Simulation summary

## Zn3CdSSeTe2 (space group Amm2)
SevenNet-l3i5 (machine-learned potential) results
isotropic shear modulus μ (Hill approximation): 18.37 GPa
aggregate Young's modulus Y (VRH): 49.13 GPa
maximum zone-centre vibrational frequency of the computational cell: 250.7 cm-1
enthalpy of mixing ΔH_mix from the Amm2 end members Cd₄SSeTe₂ and Zn₄SSeTe₂: 5.953 meV per atom
isotropic Poisson ratio (VRH): 0.337
aggregate compressional wave velocity VP: 3.809 km/s

## Ti₃TaIn₂ (space group P4/mmm)
PET-OMat-S (machine-learned potential) results
isotropic shear modulus μ (Hill approximation): 44.61 GPa
aggregate Young's modulus Y (VRH): 117.0 GPa
c11: 133.7 GPa
c12: 97.89 GPa
c13: 89.29 GPa
c33: 115.6 GPa

## RuCuAl₄ (space group P4/mmm)
PET-OMAD-S (machine-learned potential) results
isotropic shear modulus μ (Hill approximation): 38.75 GPa
aggregate Young's modulus Y (VRH): 103.4 GPa
c11: 151.8 GPa
c12: 78.11 GPa
c13: 81.76 GPa
c33: 149.7 GPa

## LaRhSn₃ (space group I4mm)
PET-MAD-S 1.6 (machine-learned potential) results
isotropic shear modulus μ (Hill approximation): 21.23 GPa
aggregate Young's modulus Y (VRH): 57.97 GPa
c11: 102.0 GPa
c12: 54.43 GPa
c13: 55.99 GPa
c33: 109.7 GPa

## NiPt₃Ag₂Cu₂Al₈ (space group Fmm2)
PET-OMat-S (machine-learned potential) results
isotropic shear modulus μ (Hill approximation): 38.11 GPa
aggregate Young's modulus Y (VRH): 103.3 GPa
maximum zone-centre vibrational frequency of the computational cell: 397.8 cm-1
enthalpy of mixing ΔH_mix from the Pmm2 end members Pt₂AgCuAl₄ and Ni₂AgCuAl₄: 10.10 meV per atom
isotropic Poisson ratio (VRH): 0.355
aggregate compressional wave velocity VP: 4.500 km/s

## In₃Ga₂AlAs₆ (space group C2)
PBEsol results
isotropic shear modulus μ (Hill approximation): 32.58 GPa
aggregate Young's modulus Y (VRH): 83.18 GPa
isotropic Poisson ratio (VRH): 0.276
Vickers hardness HV from an empirical formula: 4.920 GPa

## La3RhAl3Sn2 (space group P-62m)
SevenNet-0 (machine-learned potential) results
isotropic shear modulus μ (Hill approximation): 12.64 GPa
aggregate Young's modulus Y (VRH): 35.51 GPa
c11: 64.84 GPa
c12: 55.92 GPa
c13: 55.32 GPa
c33: 115.8 GPa

## HgZn3Se4 (space group P3m1)
PET-OMAD-S (machine-learned potential) results
isotropic shear modulus μ (Hill approximation): 22.66 GPa
aggregate Young's modulus Y (VRH): 60.05 GPa
c11: 85.43 GPa
c12: 43.73 GPa
c13: 36.25 GPa
c33: 113.9 GPa

## Cu₃Sc₂InO₆ (space group C2/m)
optPBE-vdW results
isotropic shear modulus μ (Hill approximation): 39.80 GPa
aggregate Young's modulus Y (VRH): 108.2 GPa
enthalpy of mixing ΔH_mix from the R-3m end members CuInO₂ and CuScO₂: 20.17 meV per atom
isotropic Poisson ratio (VRH): 0.359
aggregate compressional wave velocity VP: 6.014 km/s
transverse acoustic velocity vT in polycrystalline form: 2.820 km/s

## Cd₃ZnS₃Se (space group Cm)
SevenNet-l3i5+D3(BJ) (machine-learned potential) results
isotropic shear modulus μ (Hill approximation): 13.78 GPa
aggregate Young's modulus Y (VRH): 38.35 GPa
isotropic Poisson ratio (VRH): 0.391
aggregate compressional wave velocity VP: 3.975 km/s
transverse acoustic velocity vT in polycrystalline form: 1.680 km/s
ΘD (elastic): 194.6 K

## MgInSiN₃ (space group Cc)
PET-MAD-S 1.6 (machine-learned potential) results
isotropic shear modulus μ (Hill approximation): 88.23 GPa
aggregate Young's modulus Y (VRH): 223.6 GPa
maximum zone-centre vibrational frequency of the computational cell: 874.9 cm-1
isotropic Poisson ratio (VRH): 0.267
aggregate compressional wave velocity VP: 7.611 km/s
transverse acoustic velocity vT in polycrystalline form: 4.291 km/s

## MoBiF6 (space group R-3)
PET-OMat-S (machine-learned potential) results
remark: doubtful: it relaxed to a cell whose proportions differ from the given one's by over 8%
isotropic shear modulus μ (Hill approximation): 12.97 GPa
aggregate Young's modulus Y (VRH): 22.86 GPa
c11: 22.83 GPa
c12: -13.85 GPa
c13: 5.66 GPa
c33: 30.33 GPa